DFT results

beta-Ga2O3 in C2/m, Mg on Ga's site next to a vacancy of Ga, on the Ga site with 4 O neighbours at a mean 1.84 Å and the Ga site with 6 O neighbours at a mean 2.00 Å, net spin 2 μB at charge -2 and 1 μB at charge -3, in a metastable form at charge -3 by HISS (remark: the pair isn't bound at some charges; the host also self-traps holes; its two charges lie on unlike sites; such barriers missed their lab check, and real ones can be far lower) => hole capture barrier from Marcus theory (initial charge state -3) 0.63 eV
4H-SiC, Hᵢ–v_C, C k-site, spin moment 1 μB at q = +2, 0 μB at q = +1, not the ground-state structure at q = +2 but a metastable one by r2SCAN (remark: one charge is never the lowest (negative U); such barriers missed their lab check, and real ones can be far lower) => nonradiative electron capture barrier in the Marcus approximation, charge state +2 before capture 0.75 eV, classical thermal barrier for hole capture from the 1D configuration-coordinate model, starting charge state +1 0.06 eV, hole capture barrier from Marcus theory (initial charge state +1) 0.05 eV
α-quartz SiO₂ in #154, P_Si–Mg_Si, spin-polarized, total moment 0 μB at charge state +1 and 1 μB at charge state 0, not the lowest-energy structure but a metastable one at charge state 0 by HISS (remark: it has rearranged away from the named sites; a lower electronic state was found; one vibration describes it poorly; such barriers missed their lab check, and real ones can be far lower) => nonradiative electron capture barrier in the Marcus approximation, charge state +1 before capture 0.29 eV, classical thermal barrier for hole capture from the 1D configuration-coordinate model, starting charge state 0 1.21 eV, hole capture barrier from Marcus theory (initial charge state 0) 0.43 eV
zinc-blende GaAs in F-43m, Zn on Ga's site next to a vacancy of As, net spin 0 μB at charge 0 and 1 μB at charge -1, in a metastable form at charge 0 by r2SCAN (remark: one charge is never the lowest (negative U); other motions may carry the capture; such barriers missed their lab check, and real ones can be far lower) => hole capture barrier from Marcus theory (initial charge state -1) 0.10 eV
monoclinic HfO₂, v_O–v_Hf, at the O site with 3 Hf neighbors (average distance 2.08 Å), spin moment 1 μB in the +1 charge state and 0 μB in the 0 charge state by DD-r²SCAN (remark: the host also self-traps holes; such barriers missed their lab check, and real ones can be far lower) => hole capture barrier from Marcus theory (initial charge state 0) 0.00 eV
cubic In₂O₃, Hᵢ–N_O, spin-polarized, total moment 0 μB at charge state +2 and 1 μB at charge state +1, not the lowest-energy structure but a metastable one at charge state +2 by HISS (remark: one charge is never the lowest (negative U); a lower electronic state was found; one vibration describes it poorly; the host also self-traps holes; from an extrapolated curve; such barriers missed their lab check, and real ones can be far lower) => hole capture barrier from Marcus theory (initial charge state +1) 0.25 eV
tetragonal GeO₂, point defect Cu_Ge, spin state with total moment 4 μB for defect charge +1 and 3 μB for defect charge 0 by HISS (remark: such barriers missed their lab check, and real ones can be far lower) => nonradiative electron capture barrier in the Marcus approximation, charge state +1 before capture 1.85 eV, classical thermal barrier for hole capture from the 1D configuration-coordinate model, starting charge state 0 0.08 eV, hole capture barrier from Marcus theory (initial charge state 0) 0.07 eV
wurtzite ZnO in #186, point defect Fe_Zn, spin state with total moment 5 μB for defect charge +1 and 4 μB for defect charge 0 by DD-r²SCAN (remark: from an extrapolated curve; such barriers missed their lab check, and real ones can be far lower) => nonradiative electron capture barrier in the Marcus approximation, charge state +1 before capture 0.12 eV, hole capture barrier from Marcus theory (initial charge state 0) 1.05 eV
sphalerite (ZnS), point defect S_Zn, spin state with total moment 1 μB for defect charge +1 and 0 μB for defect charge 0 by HISS (remark: the carrier changes its orbital on the way; such barriers missed their lab check, and real ones can be far lower) => hole capture barrier from Marcus theory (initial charge state 0) 0.03 eV
tetragonal SrTiO3 in I4/mcm, Cd on Ti's site, net spin 1 μB at charge -1 and 0 μB at charge -2 by HISS (remark: one charge is never the lowest (negative U); depends on the cell's size; may include a distortion of the host itself; from an extrapolated curve; such barriers missed their lab check, and real ones can be far lower) => nonradiative electron capture barrier in the Marcus approximation, charge state -1 before capture 0.46 eV, classical thermal barrier for hole capture from the 1D configuration-coordinate model, starting charge state -2 0.08 eV, hole capture barrier from Marcus theory (initial charge state -2) 0.09 eV
BN in #216, point defect Bᵢ, spin-polarized, total moment 0 μB at charge state +1 and 1 μB at charge state 0, not the lowest-energy structure but a metastable one at charge state 0 by HISS (remark: other motions may carry the capture; such barriers missed their lab check, and real ones can be far lower) => nonradiative electron capture barrier in the Marcus approximation, charge state +1 before capture 0.24 eV
alpha-GaN, v_N–Be_Ga, spin state with total moment 0 μB for defect charge +2 and 1 μB for defect charge +1 by HISS (remark: one charge is never the lowest (negative U); such barriers missed their lab check, and real ones can be far lower) => nonradiative electron capture barrier in the Marcus approximation, charge state +2 before capture 0.46 eV, classical thermal barrier for hole capture from the 1D configuration-coordinate model, starting charge state +1 0.08 eV, hole capture barrier from Marcus theory (initial charge state +1) 0.07 eV
anatase TiO2 in I41/amd, Sn on Ti's site, net spin 1 μB at charge +1 and 0 μB at charge 0 by DD-r²SCAN (remark: from an extrapolated curve; such barriers missed their lab check, and real ones can be far lower) => nonradiative electron capture barrier in the Marcus approximation, charge state +1 before capture 0.77 eV
wurtzite AlN in P63mc, Ga on Al's site next to a vacancy of Al, net spin 3 μB at charge 0 and 2 μB at charge -1 by HISS (remark: such barriers missed their lab check, and real ones can be far lower) => hole capture barrier from Marcus theory (initial charge state -1) 0.77 eV
InGaZnO₄ in #10, v_In–Ga_Zn, ordered-cation cell, In site, coordination number 6 (O), d_avg = 2.19 Å, M = 1 μB (q = +1), M = 2 μB (q = 0), metastable at q = +1 by HISS (remark: may be a broken-symmetry spin state; one charge is never the lowest (negative U); the same atoms are lower as another defect; the carrier's state changes on the way, so the curve is extrapolated; such barriers missed their lab check, and real ones can be far lower) => nonradiative electron capture barrier in the Marcus approximation, charge state +1 before capture 0.34 eV
zinc-blende CdTe in #216, point defect Pb_Cd, spin state with total moment 1 μB for defect charge +1 and 0 μB for defect charge 0 by DD-r²SCAN (remark: such barriers missed their lab check, and real ones can be far lower) => nonradiative electron capture barrier in the Marcus approximation, charge state +1 before capture 1.21 eV, classical thermal barrier for hole capture from the 1D configuration-coordinate model, starting charge state 0 0.20 eV, hole capture barrier from Marcus theory (initial charge state 0) 0.13 eV
diamond cubic Si in #227, Pt_Si–In_Si, spin state with total moment 1 μB for defect charge 0 and 0 μB for defect charge -1 by DD-r²SCAN (remark: such barriers missed their lab check, and real ones can be far lower) => nonradiative electron capture barrier in the Marcus approximation, charge state 0 before capture 0.12 eV
monoclinic ZrO2 in P21/c, Ag on Zr's site, net spin 1 μB at charge -2 and 0 μB at charge -3 by DD-r²SCAN (remark: the host also self-traps holes; such barriers missed their lab check, and real ones can be far lower) => hole capture barrier from Marcus theory (initial charge state -3) 0.80 eV
zinc-blende GaP in #216, point defect Re_Ga, spin state with total moment 0 μB for defect charge 0 and 1 μB for defect charge -1 by DD-r²SCAN (remark: such barriers missed their lab check, and real ones can be far lower) => nonradiative electron capture barrier in the Marcus approximation, charge state 0 before capture 0.21 eV
β-Si3N4 in P63/m, Ti on Si's site next to interstitial H, net spin 0 μB at charge +1 and 1 μB at charge 0, in a metastable form at charge 0 by HSE06 (remark: such barriers missed their lab check, and real ones can be far lower) => nonradiative electron capture barrier in the Marcus approximation, charge state +1 before capture 1.50 eV, classical thermal barrier for hole capture from the 1D configuration-coordinate model, starting charge state 0 1.32 eV, hole capture barrier from Marcus theory (initial charge state 0) 1.22 eV
c-BAs, point defect Hᵢ, spin-polarized, total moment 1 μB at charge state 0 and 0 μB at charge state -1, not the lowest-energy structure but a metastable one at charge state 0 by r2SCAN (remark: from an extrapolated curve; such barriers missed their lab check, and real ones can be far lower) => nonradiative electron capture barrier in the Marcus approximation, charge state 0 before capture 0.34 eV, classical thermal barrier for hole capture from the 1D configuration-coordinate model, starting charge state -1 0.11 eV, hole capture barrier from Marcus theory (initial charge state -1) 0.01 eV
ordered Hf₀.₅Zr₀.₅O₂ in #7, point defect S_O, O site, 2 Hf + 2 Zr neighbours at a mean 2.19 Å, net moment 0 μB at charge +6 and 1 μB at charge +5 by r2SCAN (remark: it has rearranged away from the named sites; one charge is never the lowest (negative U); an unsure charge correction; the carrier changes its orbital on the way; a lower structure may be missing; such barriers missed their lab check, and real ones can be far lower) => nonradiative electron capture barrier in the Marcus approximation, charge state +6 before capture 0.04 eV
MgO in Fm-3m, Ge on Mg's site, net spin 1 μB at charge +1 and 0 μB at charge 0 by HSE06 (remark: one charge is never the lowest (negative U); such barriers missed their lab check, and real ones can be far lower) => nonradiative electron capture barrier in the Marcus approximation, charge state +1 before capture 0.27 eV, classical thermal barrier for hole capture from the 1D configuration-coordinate model, starting charge state 0 1.01 eV, hole capture barrier from Marcus theory (initial charge state 0) 0.70 eV
hexagonal La2O3 in P-3m1, vanadium (V, which isn't a vacancy) on La's site, net spin 0 μB at charge +2 and 1 μB at charge +1 by HSE06 (remark: such barriers missed their lab check, and real ones can be far lower) => nonradiative electron capture barrier in the Marcus approximation, charge state +2 before capture 0.31 eV
zinc-blende InP, point defect Rh_In, spin state with total moment 1 μB for defect charge +1 and 2 μB for defect charge 0 by HSE06 (remark: the spin is unsure; such barriers missed their lab check, and real ones can be far lower) => nonradiative electron capture barrier in the Marcus approximation, charge state +1 before capture 0.59 eV, hole capture barrier from Marcus theory (initial charge state 0) 0.14 eV